Simulation summary

Q: What does rVV10 give for TaTe4I (P-1, #2)?
A: The volume is 33.4 Å³ per atom.